gas-phase abstraction Ru(PhEt)(chd) + F → Ru(cyclo[CH2CHCHCHCHCH])(PhEt) + HF, PhEt: ethylbenzene, chd: 1,3-cyclohexadiene by ωB97M-V//ωB97X-D3(BJ) (remark: this method missed its lab check on activation energies) → enthalpic barrier at 298 K from infinitely separated reactants along the doublet reaction path -171.9 kJ/mol
gas-phase protolysis Hf(N(CH3)2)3Cp + N2H4 → Hf(N(CH3)2)2(NH2NH)Cp + HN(CH3)2 by r²SCAN-D4//ωB97X-D3(BJ) (remark: the same calculation in ωB97M-V missed its lab check on activation energies) → H(TS) − H(separated reactants) at 298 K on the singlet (S = 0) surface 6.0 kJ/mol
homogeneous gas reaction in which SiHI₂CH₂CH₃ and Zn(C₂H₅)₂ swap ligands to yield SiI₂(CH₂CH₃)₂ and ZnH(C₂H₅) by PW6B95-D3(BJ)//ωB97X-D3(BJ) (remark: not checked against measurements) → H(TS) − H(separated reactants) at 298 K on the singlet (S = 0) surface 92.9 kJ/mol
gas-phase reaction WO₂Cl₂ + CH₃SH → WO₂(CH₃S)Cl + HCl by PBE0-D3(BJ)//ωB97X-D3(BJ) (remark: the same calculation in ωB97M-V missed its lab check on activation energies) → H(TS) − H(separated reactants) at 298 K on the singlet (S = 0) surface 38.2 kJ/mol
homogeneous gas reaction in which W(CH₃)₃Cl₃ and Al(CH₃)₃ swap ligands to yield W(CH₃)₄Cl₂ and Al(CH₃)₂Cl by PBE0-D3(BJ)//ωB97X-D3(BJ) (remark: not checked against measurements) → H(TS) − H(separated reactants) at 298 K on the singlet (S = 0) surface -36.0 kJ/mol
homogeneous gas-phase silylation step ZrCl₄ + Si₂Cl₆ → Zr(SiCl₃)Cl₃ + SiCl₄ by ωB97M-V//ωB97X-D3(BJ) (remark: not checked against measurements) → H(TS) − H(separated reactants) at 298 K on the singlet (S = 0) surface 172.1 kJ/mol
gas-phase reaction Mo(OH)₂Cl₃ + H₂O → Mo(OH)₃Cl₂ + HCl by CCSD(T)//ωB97X-D3(BJ) (remark: the same calculation in ωB97M-V missed its lab check on activation energies; its basis overbinds saddles with such heavy atoms, so the barrier is probably too low) → enthalpic barrier at 298 K from infinitely separated reactants along the doublet reaction path 10.3 kJ/mol
gas-phase reaction of ReCl₅ with (CH₃)₃CNH₂ to form Re((CH₃)₃CNH)Cl₄ by proton transfer and HCl elimination by PBE0-D3(BJ)//ωB97X-D3(BJ) (ωB97X-V for some structures) (remark: the same calculation in ωB97M-V missed its lab check on activation energies; strong spin-orbit coupling is left out) → ΔH‡(298 K) relative to separated reactants on the triplet surface -4.6 kJ/mol
homogeneous gas reaction in which SiH(OCH₃)₃ and BH₃ swap ligands to yield SiH₂(OCH₃)₂ and BH₂OCH₃ by ωB97M-V//ωB97X-D3(BJ) (remark: not checked against measurements) → H(TS) − H(separated reactants) at 298 K on the singlet (S = 0) surface -5.6 kJ/mol
gas-phase protolysis of Ir(cod)Cp by N₂H₄ to Ir(NH₂NH)(cod) + C5H6, cod: 1,5-cyclooctadiene by ωB97M-V//ωB97X-D3(BJ) (remark: this method missed its lab check on activation energies; the saddle lies below the separated products) → H(TS) − H(separated reactants) at 298 K on the singlet (S = 0) surface 136.5 kJ/mol
homogeneous gas reaction in which TaH₃Cl₂ and SiH₄ swap ligands to yield TaH₄Cl and SiH₃Cl by r²SCAN-D4//ωB97X-D3(BJ) (remark: not checked against measurements; the saddle lies below the separated products) → H(TS) − H(separated reactants) at 298 K on the singlet (S = 0) surface 74.1 kJ/mol
homogeneous gas reaction in which MoI₄ and Zn(C₂H₅)₂ swap ligands to yield Mo(C₂H₅)I₃ and Zn(C₂H₅)I by r²SCAN-D4//ωB97X-D3(BJ) (remark: not checked against measurements) → ΔH‡(298 K) relative to separated reactants on the triplet surface -6.1 kJ/mol
gas-phase reaction TiBr₃I + HI → TiBr₂I₂ + HBr by ωB97M-V//ωB97X-D3(BJ) (remark: this method missed its lab check on activation energies) → H(TS) − H(separated reactants) at 298 K on the singlet (S = 0) surface 72.3 kJ/mol
gas-phase ligand exchange Cu(P(CH3)3)(acac) + Zn(C2H5)2 → Cu(P(CH3)3)(C2H5) + Zn(C2H5)(acac), acac: acetylacetonate by ωB97M-V//ωB97X-D3(BJ) (remark: not checked against measurements; the saddle lies below the separated products; a lower saddle may exist) → H(TS) − H(separated reactants) at 298 K on the singlet (S = 0) surface -28.0 kJ/mol
homogeneous gas-phase silylation step VOCl₃ + Si₂Cl₆ → VO(SiCl₃)Cl₂ + SiCl₄ by ωB97M-V//ωB97X-D3(BJ) (remark: not checked against measurements) → H(TS) − H(separated reactants) at 298 K on the singlet (S = 0) surface 219.9 kJ/mol
gas-phase reaction HfCl₂F₂ + HF → HfClF₃ + HCl by CCSD(T)//ωB97X-D3(BJ) (remark: the same calculation in ωB97M-V missed its lab check on activation energies; its basis overbinds saddles with such heavy atoms, so the barrier is probably too low) → H(TS) − H(separated reactants) at 298 K on the singlet (S = 0) surface -7.5 kJ/mol